Computed values

trigonal SrMg₂As₂ (#164), (10-11) surface, 16.9 Å film by BEEF-vdW => ionization energy 4.04 eV